Simulation summary

When C13H12N2O2 (P-1, triclinic) (biaxially strained by +2.4% in the (001) plane) is calculated with rVV10 (remark: doubtful), the m_h* (harmonic average over directions) is 4.426 mₑ. When MgGaInO4 (R3m, rhombohedral) (biaxially strained by +1.6% in the (0001) plane) is calculated with LDA (remark: doubtful), the m_h* (harmonic average over directions) is 2.553 mₑ. We ran r2SCAN+D3(BJ) on C6H5BrN2 (P-1, triclinic) (remark: doubtful) and found that its m_h* (harmonic average over directions) is 3.865 mₑ. When Zn3MgSe3Te (P3m1, trigonal) is calculated with PBEsol, the m_h* (harmonic average over directions) is 0.266 mₑ, the shear modulus (VRH average) is 21.92 GPa, the E_VRH is 58.11 GPa, the second-order elastic constant C11 is 86.63 GPa and the second-order elastic constant C12 is 42.45 GPa. We ran rVV10 on C14H14Cl2N2OZn (P-1, triclinic) (remark: doubtful: the cell isn't fully relaxed) and found that its m_h* (harmonic average over directions) is 2.003 mₑ. We ran r²SCAN on germanium dioxide (P6_3/mmc, hexagonal) (remark: doubtful) and found that its m_h* (harmonic average over directions) is 2.107 mₑ. We ran r2SCAN+D3(BJ) on CI2Se4 (Pna2_1, orthorhombic) (at 6 GPa) and found that its m_h* (harmonic average over directions) is 1.390 mₑ. When In2O2ClBr (Pmm2, orthorhombic) (lattice parameters set to Tl2O2ClBr values) is calculated with r2SCAN+D3(BJ) (remark: doubtful), the m_h* (harmonic average over directions) is 2.219 mₑ. We ran r²SCAN on methane (I-43m, cubic) (at 1 GPa) (remark: doubtful) and found that its m_h* (harmonic average over directions) is 1.607 mₑ. We ran mBJ on rhombohedral aluminum carbide (R-3m, rhombohedral) (strained +2.4% in shear between [1-100] and [11-20]) and found that its m_h* (harmonic average over directions) is 0.770 mₑ. When Pb7SSe4Te2 (R-3m, rhombohedral) is calculated with r²SCAN (remark: doubtful), the m_h* (harmonic average over directions) is 0.143 mₑ. When Tl4HClBr2 (P2/m, monoclinic) (lattice parameters set to Cs4HClBr2 values) is calculated with PBEsol (remark: doubtful), the m_h* (harmonic average over directions) is 1.150 mₑ. We ran r²SCAN on NbZrLaO6 (P-31c, trigonal) (lattice parameters set to LaTiNbO6 values) and found that its m_h* (harmonic average over directions) is 0.963 mₑ, its shear modulus (VRH average) is 53.18 GPa, its E_VRH is 145.5 GPa, its second-order elastic constant C11 is 317.1 GPa and its second-order elastic constant C12 is 200.6 GPa. When Be2CdMgTe4 (P3m1, trigonal) is calculated with TASK, the m_h* (harmonic average over directions) is 0.409 mₑ. We ran LDA on C6H10F6N2Si (P2/c, monoclinic) and found that its m_h* (harmonic average over directions) is 4.297 mₑ. When CdAgCsS2 (P2/c, monoclinic) is calculated with LDA, the m_h* (harmonic average over directions) is 1.004 mₑ.